First-principles data

optB88-vdW run on rhombohedral Ga1 In1 O4 Zn1 (space group R3m, rhombohedral) finished: volume = 12.2 Å³ per atom
DFT-HSE06 run on CrSeBr (space group C2/m), spins up-up-down finished: largest spin moment on one atom = 3.197 μB, energy relative to the parallel start = 75.76 meV per Cr atom
DFT-r2SCAN run on orthorhombic Ag2 Au2 Sn3 (space group Amm2, orthorhombic) (remark: doubtful: it includes the strain energy of another functional's geometry) finished: energy of formation = 0.09 eV per atom
DFT (LDA) run on orthorhombic Cu1 Ir1 Mo1 W1 (space group Pmm2, orthorhombic) (remark: doubtful: it includes the strain energy of another functional's geometry) finished: energy of formation = -0.02 eV per atom